{"formula": "Pt5Cu2Ge", "sg": "Pbam", "xc": "r2SCAN", "calculated energy gap [eV]": 0.00}
{"formula": "Cu2ZnGeTeS3", "sg": "Cm", "xc": "HSE06", "calculated smallest valence-to-conduction band separation at the same k-point [eV]": 1.13, "calculated band gap including spin-orbit coupling [eV]": 1.11}
{"formula": "In2Te2Se", "sg": "Cc", "xc": "HSE06 with spin-orbit coupling, on the junction's k-mesh", "calculated bandgap of the junction crystal including SOC [eV]": 1.49}
{"formula": "Tl5Cu4S4", "sg": "I4/m", "xc": "r2SCAN", "atomic volume [Å³ per atom]": 21.8}
{"formula": "YCrO3", "sg": "Pnma", "case": "temperature: 600", "xc": "Boltzmann equation in the hybrid HSE06", "remark": "without scattering by spins", "orientationally averaged κ_ph at T = 600 K from the BTE with HSE06 force constants [W/m·K]": 4.59, "lattice thermal conductivity along the least conductive direction at 600 K (BTE, HSE06) [W/m·K]": 4.52, "highest-to-lowest directional ratio of lattice thermal conductivity κ_l at 600 K obtained by solving the BTE with HSE06": 1.03}
{"formula": "quadruple perovskite YCu3Cr4O12", "xc": "r2SCAN+U", "maximum atomic magnetic moment μ_max [μB]": 1.93, "μ_0M [T]": 0.37, "modulus of the electron spin polarization P(E_F) [%]": 100, "energy gain of the FM state over the most stable alternative spin configuration [meV per magnetic atom]": -84}
{"formula": "Mg2HgZn2Se5", "sg": "Cmc2_1", "xc": "r2SCAN+rVV10", "mass per unit volume [g cm⁻³]": 5.13, "energy relative to competing phases [meV/atom]": 24, "cohesive energy per atom [eV/atom]": 3.07}
{"formula": "Sn5Te6", "sg": "R-3m", "xc": "optB86b-vdW", "formation energy per atom [eV/atom]": -0.26}
{"formula": "Na2ZnSi2O6", "sg": "C2/c", "xc": "HSE06", "calculated smallest valence-to-conduction band separation at the same k-point [eV]": 5.53}
{"formula": "beta-GaO(OH)", "sg": "Pmn21", "case": "(010) surface", "xc": "r2SCAN", "E_surf [J m-2]": 0.71}
{"formula": "HfMoN2", "sg": "Pnma", "xc": "Boltzmann equation in r2SCAN", "relative coherence contribution to the lattice thermal conductivity at 300 K (BTE, r2SCAN) [%]": 1.05, "average frequency-normalised phonon linewidth at 300 K (Boltzmann transport, r2SCAN) [%]": 0.96}
{"formula": "pyrochlore Nd2Pt2O7", "xc": "r2SCAN", "bulk modulus B [GPa]": 202}
{"formula": "La2Zr2O7", "sg": "Fd-3m", "case": "(111) surface", "xc": "r2SCAN", "E_surf [J m-2]": 1.11}
{"formula": "Bi3FeO7", "sg": "P2_1", "xc": "r2SCAN+U with the gap of HSE06, with independent particles", "thin-film extinction coefficient (k) at λ = 365 nm": 0.70, "n_film(365 nm)": 2.62}
{"formula": "Sc4Pd2In5", "sg": "Pbam", "xc": "r2SCAN", "mass per unit volume [g cm⁻³]": 6.89, "energy relative to competing phases [meV/atom]": 54, "cohesive energy per atom [eV/atom]": 3.94, "electronic density of states at the Fermi level N(E_F) [per eV per atom]": 0.56}
{"formula": "La3RhPd", "sg": "P21/c", "xc": "r2SCAN, from the optical spectrum", "plasma frequency of the Drude term [eV]": 1.82}
{"formula": "Y3C2", "sg": "P-3m1", "xc": "vdW-DF-cx", "magnetic moment per atom [μB/atom]": 0.00}
{"formula": "La2Sn2O7", "sg": "Fd-3m", "case": "(111)-oriented surface", "xc": "r2SCAN", "E_surf [J m-2]": 1.35}
{"formula": "Rb2AuCd", "sg": "R3m", "xc": "the Boltzmann equation for a metal (on r2SCAN's electron-phonon coupling, with PBEsol's spin-orbit correction)", "remark": "relaxed again to a c axis 8% longer than its try's", "electron λ_mfp (300 K, r2SCAN, any SOC correction applied) [nm]": 12.5, "intrinsic (phonon-limited) resistivity ρ_e-ph at T = 300 K (r²SCAN plus SOC correction, if any) [micro-ohm cm]": 21.39}
{"formula": "ZrNb2C3", "sg": "P-3m1", "case": "spin-orbit: if heavy", "xc": "anisotropic Eliashberg theory in r2SCAN", "r2SCAN superconducting critical temperature from the anisotropic Eliashberg equations with any spin–orbit coupling (SOC) correction applied [K]": 8.5}
{"formula": "Ca2Mn3O8", "sg": "C2/m", "xc": "r2SCAN+U", "stabilisation energy of spiral magnetic order with respect to the lowest-energy collinear order [meV per magnetic atom]": 0.0, "twist rate of the spin spiral [° per nm]": 0, "angle away from parallel or antiparallel alignment for the spiral's nearest rotating spins [degrees]": 0.00, "fraction of the spin-twist energy cost canceled by competing exchange interactions [%]": 5}
{"formula": "Cd3BeSe4", "sg": "I-42m", "xc": "r2SCAN+rVV10", "mass per unit volume [g cm⁻³]": 5.49, "energy relative to competing phases [meV/atom]": 20, "cohesive energy per atom [eV/atom]": 3.09}
{"formula": "MnTaO4", "sg": "P-1", "xc": "r2SCAN", "bulk modulus B [GPa]": 177}
{"formula": "In4GeSb2Te", "sg": "I-42m", "xc": "r2SCAN+rVV10", "r2SCAN phonon thermal conductivity in the a direction at 300 K from Boltzmann transport theory [W/m·K]": 6.33, "κ_ph(300 K) parallel to b from the Peierls–Boltzmann equation at the r²SCAN level [W/m·K]": 6.33, "κ_L along c at 300 K (r2SCAN-BTE) [W/m·K]": 5.72, "Λ_50 at 300 K (phonon BTE, r2SCAN) [nm]": 140.1, "κ_L (avg., isotopically pure, 300 K, r2SCAN-BTE) [W/m·K]": 6.16, "relative weight of four-phonon processes in the scattering of heat-conducting phonons at 300 K (r2SCAN Boltzmann transport) [%]": 19.8}